Calculated properties

1. α-cristobalite SiO2(101) at a hydroxyl coverage of 4.9 nm⁻² (one OH per silanol Si), reaction O-WF5* + glycol → O-WF4(OCH2CH2OH)* + HF (co-reactant's ligand exchange; following O-H* + WF6 → O-WF5* + HF; the grafted W is bonded to one O of the surface), 1.63 nm² cell: HSE06-D3(BJ)//r²SCAN+rVV10 (remark: not checked against measurements) adsorption energy prior to reaction (negative values indicate binding) -1.09 eV, reaction energy from separated reactants to separated products -0.54 eV, energy of the separated products relative to the separated reactants for the best site identified -0.65 eV, energy change on going from infinitely separated reactants to surface-bound products, before any desorb -1.05 eV, energy required to desorb the gaseous product 0.51 eV